The etch step (*O)SiF3 + HF(g) + HF(g) → *OH + HF(g) + SiF4(g) (HF breaking the last Si-O back bond, with a second HF as the proton's relay; once the site has reacted with 1 HF) on amorphous SiO2 with 4.1 OH per nm² (at a site where one Si atom starts bonded to F at 1.56, F at 1.57, F at 1.57, O at 1.59 Å, 1.45 nm² cell) was studied in HSE06-D3(BJ)//r²SCAN+rVV10 (remark: not checked against measurements; one patch of a glass that a learned potential made; one site of one small amorphous model; the surface is metastable, as it has a lower form), where its initial-state coadsorption energy E_coads for both molecules (negative values indicate binding) equals -1.24 eV, its reaction energy at infinite separation of both reactants and products equals -0.12 eV, its energy change from the separated reactants to the products as adsorbed, desorption not included equals -0.95 eV and its combined desorption energy of the two gas-phase products equals 0.83 eV. Within ωB97X-D3(BJ), gaseous WCl (name: tungsten monochloride) is found to have a net Hirshfeld charge on the W atom of 0.23 e, a net Hirshfeld charge on the Cl atom of -0.23 e, a W Hirshfeld spin population of 4.83 and a Cl Hirshfeld spin population of 0.17. Within transition-state theory on rev-vdW-DF2//r²SCAN+rVV10, the etch step *AlF + *N + HF(g) + H2O(g) → *AlF-F + *N-H + H2O(g) (HF splitting its H-F bond over AlF and N, with H2O as the proton's relay) on (10-10) face of AlN with one F adsorbed on each topmost Al site and one H on each topmost N site (periodic slab with a lateral area of 0.93 nm²) (remark: not checked against measurements; the products lie above the transition state) is found to have a decadic logarithm of the barrier-crossing rate constant in s⁻¹ from the adsorbed state at 25 °C of -27.0, a decadic logarithm of the barrier-crossing rate constant in s⁻¹ from the adsorbed state at 250 °C of -11.0 and a decadic logarithm of the barrier-crossing rate constant in s⁻¹ from the adsorbed state at 600 °C of -2.4. Within ωB97M-V without VV10//ωB97X-D3(BJ), gaseous BaI (name: barium monoiodide) is found to have a μ_tot of 4.86 D.